Simulation summary

bare monoclinic ZrO2(-111), Cl atom (bonded to 2 Zr of the surface) of reacted PCl3 (split into Cl2P (on O and Zr) and Cl (on Zr)), coverage 0.75 per nm²
functional: r2SCAN+rVV10
remark: other products may be lower
distance from Cl to the nearest surface Zr atom: 2.65 Å
d_max(Cl–Zr_surf): 2.94 Å
vertical distance above the highest heavy atom of the adsorbate-free surface: 0.9 Å